Q: What does r2SCAN+SOC give for cubic manganese cobalt silicide (Mn3Co8Si5) [Pm-3m, No. 221]?
A: The spin magnetisation is 1.15 T.